Within HSE06, a Hf(Zr) center in Zr₂CuAl₅ (Pbam) (1 in every 8 substituted) is found to have a DOS near EF (about ±0.4 eV) of 0.213 states/eV per atom. A (100)-cut slab of Sr₂NiO₃Cl (thickness of about 8 Å, with substitution of the outermost Ni by V) was studied in r2SCAN, where its largest local magnetic moment (spin contribution) equals 1.582 μ_B. The (001) surface of SnGe2 (I41/amd) (4.5 Å film, hydrogen-capped) was studied in LDA, where its surface formation energy with respect to the bulk and H₂ molecules equals 0.168 J/m². A Hᵢ⁰ center in Ag₂CuSnTe₄ (I4̄2m) (supercell size: 32 atoms, reference: pure elements) was studied in PBEsol, where its defect formation energy equals 0.5 eV. Within vdW-DF-C09, the (001) surface of Ir2Ni (I4/mmm) (21.6 Å film) is found to have a calculated energy band gap of 0.0 eV. Within PBEsol, Mg5In4Al (P4/mmm) (remark: without LO-TO splitting) is found to have an ω_max(Γ) of 246 cm⁻¹. A (001)-cut slab of AuSn₄ (thickness of about 10 Å, with substitution of the outermost Sn by In) was studied in PBEsol, where its calculated energy band gap equals 0.0 eV. a Cs₂HfCl₄Br₂(100) slab (C2/m) (6.4 Å thick) was studied in HSE06, where its ⟨dNN⟩ equals 2.733 angstrom, its film thickness (nucleus to nucleus) equals 4.241 angstrom and its minimum nearest-neighbour distance equals 2.469 angstrom. tricopper silicide (C2/m) was studied in r²SCAN+D3(BJ), where its DOS near EF (about ±0.4 eV) equals 0.278 states/eV per atom. Ti5Si3 (P63/mcm) was studied in LDA, where its DOS near EF (about ±0.4 eV) equals 0.722 states/eV per atom. Within r2SCAN, La₃Pt₃InGa₂ (Amm2) is found to have a DOS near EF (about ±0.4 eV) of 0.614 states/eV per atom, a GH of 24.37 GPa, a Hill-averaged Young's modulus of 66.98 GPa, a ν_VRH of 0.374, a polycrystalline longitudinal elastic wave velocity vl of 3.433 km/s and a transverse sound velocity vt of the polycrystalline aggregate of 1.538 km/s. Within OFR2, a Br(C) center in perovskite Ti₃AlC (25% Br substitution) is found to have a DOS near EF (about ±0.4 eV) of 0.807 states/eV per atom. Within r²SCAN+SOC, Y₂Pd₅SiGe (P4mm) is found to have an atomic volume of 17 Å^3/atom. The (101) surface of BaMgAu (P4/nmm) (7.9 Å film) was studied in PBEsol, where its E_vac − EF equals 3.4 eV. Within PBEsol, a Sb(Cu) center in CaCu₂O₃ (Pmmn) (1 in every 16 substituted) is found to have a substitutional energy of -0.4 eV. Within MACE-MPA-0 (machine-learned potential), a Va(Se)⁰ center in silver aluminium diselenide (P4̄m2) (supercell size: 32 atoms, reference: pure elements) is found to have a defect formation energy of 2.0 eV.